[HSE06] magnesium aluminate spinel (Fd-3m, No. 227), tungsten dopant on an aluminum site: nearest-neighbor W-O distance (charge state 0) = 2.09 Å, W off-site displacement, q = 0 = 0.00 Å, nearest-neighbor W-O distance (charge state -1) = 2.14 Å, W off-site displacement, q = -1 = 0.02 Å
[r²SCAN] MgZnO2 (Pmc21), W on Mg's site, an ordered alloy (remark: this charge state isn't settled): nearest-neighbor W-O distance (charge state 0) = 1.84 Å, W off-site displacement, q = 0 = 0.39 Å